Q: What does ωB97M-V//ωB97X-D3(BJ) give for gaseous InO (name: indium monoxide) (remark: not checked against measurements; unsure, as CCSD(T) disagrees)?
A: The vertical electron affinity is 1.82 eV.

Q: What does r2SCAN-D4//ωB97X-D3(BJ) give for gaseous AlF2I (name: difluoroiodoaluminium) (remark: not checked against measurements)?
A: The vertical electron affinity is 0.30 eV, the adiabatic electron affinity is 1.42 eV and the anion vertical detachment energy is 2.51 eV.

Task: estimate the ωB97M-V//ωB97X-D3(BJ) result for gaseous Nb(NtBu)Br2 (name: dibromo(tert-butylimido)niobium) (remark: not checked against measurements; spin-contaminated).
Answer: vertical electron affinity 1.54 eV

Q: What does CCSD(T)//ωB97X-D3(BJ) give for gaseous VO2Br (name: bromodioxovanadium) (remark: not checked against measurements; a large triples correction)?
A: The vertical electron affinity is 2.44 eV and the anion vertical detachment energy is 2.98 eV.

Task: estimate the ωB97M-V//ωB97X-D3(BJ) result for gaseous TiI (name: titanium monoiodide) (remark: not checked against measurements; probably a little low, as the bonds to iodine come out too short).
Answer: vertical electron affinity 1.20 eV and anion vertical detachment energy 1.35 eV

Q: What does B2GP-PLYP-D3(BJ)//ωB97X-D3(BJ) give for gaseous GaCl2I (name: dichloroiodogallium) (remark: not checked against measurements; probably a little low, as the bonds to iodine come out too short)?
A: The vertical electron affinity is 0.60 eV and the anion vertical detachment energy is 3.06 eV.

Q: What does PBE0-D3(BJ)//ωB97X-D3(BJ) give for gaseous MoOI2 (name: diiodooxomolybdenum) (remark: not checked against measurements; probably a little low, as the bonds to iodine come out too short)?
A: The vertical electron affinity is 2.07 eV and the anion vertical detachment energy is 2.20 eV.

Q: What does B2GP-PLYP-D3(BJ)//ωB97X-D3(BJ) give for gaseous FeCl2(CO)4 (name: tetracarbonyldichloroiron) (remark: not checked against measurements; spin-contaminated)?
A: The vertical electron affinity is 1.67 eV.

Task: estimate the r2SCAN-D4//ωB97X-D3(BJ) result for gaseous B2Br4 (name: diboron tetrabromide) (remark: not checked against measurements).
Answer: vertical electron affinity 0.84 eV, adiabatic electron affinity 2.21 eV and anion vertical detachment energy 2.59 eV

Task: estimate the ωB97M-V//ωB97X-D3(BJ) result for gaseous Ru(acac)(CO) (name: (acetylacetonato)(carbonyl)ruthenium) (remark: not checked against measurements; spin-contaminated).
Answer: vertical electron affinity 0.86 eV

Task: estimate the r2SCAN-D4//ωB97X-D3(BJ) result for gaseous IrI4 (name: iridium tetraiodide) (remark: not checked against measurements; probably a little low, as the bonds to iodine come out too short).
Answer: vertical electron affinity 3.02 eV

Q: What does r2SCAN-D4//ωB97X-D3(BJ) give for gaseous CrI3 (name: chromium triiodide) (remark: not checked against measurements; probably a little low, as the bonds to iodine come out too short)?
A: The vertical electron affinity is 3.14 eV and the anion vertical detachment energy is 3.75 eV.

Task: estimate the ωB97M-V//ωB97X-D3(BJ) result for gaseous CrF4 (name: chromium tetrafluoride) (remark: not checked against measurements).
Answer: vertical electron affinity 2.16 eV, adiabatic electron affinity 3.47 eV and anion vertical detachment energy 4.65 eV

Task: estimate the CCSD(T)//ωB97X-D3(BJ) result for gaseous CuI2 (name: copper diiodide) (remark: not checked against measurements; probably a little low, as the bonds to iodine come out too short).
Answer: vertical electron affinity 4.25 eV and anion vertical detachment energy 4.38 eV

Task: estimate the r2SCAN-D4//ωB97X-D3(BJ) result for gaseous Co(CO)4 (name: tetracarbonylcobalt) (remark: not checked against measurements; the double hybrid and the other functionals disagree).
Answer: vertical electron affinity 2.31 eV, adiabatic electron affinity 3.05 eV and anion vertical detachment energy 3.47 eV

Task: estimate the ωB97M-V//ωB97X-D3(BJ) result for gaseous MoO(acac) (name: (acetylacetonato)oxomolybdenum) (remark: not checked against measurements; a ground state's spin is unsure; spin-contaminated).
Answer: vertical electron affinity 0.80 eV and adiabatic electron affinity 0.97 eV

Task: estimate the PBE0-D3(BJ)//ωB97X-D3(BJ) result for gaseous InClI2 (name: chlorodiiodoindium) (remark: not checked against measurements; probably a little low, as the bonds to iodine come out too short).
Answer: vertical electron affinity 1.26 eV and anion vertical detachment energy 3.17 eV

Task: estimate the B2GP-PLYP-D3(BJ)//ωB97X-D3(BJ) result for gaseous MoCl2(CO) (name: carbonyldichloromolybdenum) (remark: not checked against measurements; a ground state's spin is unsure; spin-contaminated).
Answer: vertical electron affinity 2.07 eV

Task: estimate the ωB97M-V//ωB97X-D3(BJ) result for gaseous AuI2 (name: gold diiodide) (remark: not checked against measurements; includes a large, rough spin-orbit shift; probably a little low, as the bonds to iodine come out too short).
Answer: vertical electron affinity 4.14 eV and anion vertical detachment energy 4.29 eV

Q: What does r2SCAN-D4//ωB97X-D3(BJ) give for gaseous Co(O)H2 (name: dihydridooxocobalt) (remark: not checked against measurements; the double hybrid and the other functionals disagree; a species has a lower, rearranged form; the neutral has a lower form)?
A: The vertical electron affinity is 1.64 eV.

Task: estimate the ωB97M-V//ωB97X-D3(BJ) result for gaseous AsOI2 (name: diiodooxoarsenic) (remark: not checked against measurements; probably a little low, as the bonds to iodine come out too short).
Answer: vertical electron affinity 3.55 eV and anion vertical detachment energy 4.24 eV

Task: estimate the ωB97M-V//ωB97X-D3(BJ) result for gaseous PtCl (name: platinum monochloride) (remark: not checked against measurements; unsure, as CCSD(T) disagrees; includes a large, rough spin-orbit shift).
Answer: vertical electron affinity 2.02 eV, adiabatic electron affinity 2.03 eV and anion vertical detachment energy 2.04 eV

Task: estimate the ωB97M-V//ωB97X-D3(BJ) result for gaseous SnF4(CO) (name: carbonyltetrafluorotin) (remark: not checked against measurements).
Answer: vertical electron affinity 0.95 eV, adiabatic electron affinity (the anion is in loosely held pieces) 2.35 eV and anion vertical detachment energy (the anion is in loosely held pieces) 4.10 eV

Task: estimate the B2GP-PLYP-D3(BJ)//ωB97X-D3(BJ) result for gaseous CuF(vtms) (name: fluoro(vinyltrimethylsilane)copper) (remark: not checked against measurements).
Answer: vertical electron affinity -0.04 eV, adiabatic electron affinity 0.47 eV and anion vertical detachment energy 0.91 eV

Task: estimate the CCSD(T)//ωB97X-D3(BJ) result for gaseous NiOI (name: iodooxonickel) (remark: not checked against measurements; probably a little low, as the bonds to iodine come out too short).
Answer: vertical electron affinity 3.62 eV and anion vertical detachment energy 3.68 eV

Task: estimate the CCSD(T)//ωB97X-D3(BJ) result for gaseous GeHI2 (name: diiodogermyl radical) (remark: not checked against measurements; probably a little low, as the bonds to iodine come out too short).
Answer: vertical electron affinity 2.39 eV and anion vertical detachment energy 3.63 eV

Q: What does ωB97M-V//ωB97X-D3(BJ) give for gaseous BHBr2 (name: dibromoborane) (remark: not checked against measurements)?
A: The vertical electron affinity is 0.10 eV, the adiabatic electron affinity is 0.49 eV and the anion vertical detachment energy is 1.43 eV.

Task: estimate the PBE0-D3(BJ)//ωB97X-D3(BJ) result for gaseous TaH (name: tantalum monohydride) (remark: not checked against measurements; a ground state's spin is unsure).
Answer: vertical electron affinity 0.85 eV and adiabatic electron affinity 0.89 eV

Task: estimate the CCSD(T)//ωB97X-D3(BJ) result for gaseous BBr3 (name: boron tribromide) (remark: not checked against measurements).
Answer: vertical electron affinity 0.28 eV, adiabatic electron affinity 0.91 eV and anion vertical detachment energy 1.92 eV

Task: estimate the ωB97M-V//ωB97X-D3(BJ) result for gaseous Nb(O)H (name: hydridooxoniobium) (remark: not checked against measurements; spin-contaminated).
Answer: vertical electron affinity 0.96 eV

Q: What does CCSD(T)//ωB97X-D3(BJ) give for gaseous NiClBr (name: bromochloronickel) (remark: not checked against measurements; not a one-electron transition, so may not be a spectrum's first strong band)?
A: The vertical electron affinity is 3.04 eV and the anion vertical detachment energy is 3.25 eV.

Task: estimate the B2GP-PLYP-D3(BJ)//ωB97X-D3(BJ) result for gaseous Ru(allyl)(CO) (name: (allyl)(carbonyl)ruthenium) (remark: not checked against measurements; an electronic state is unsure).
Answer: vertical electron affinity 0.73 eV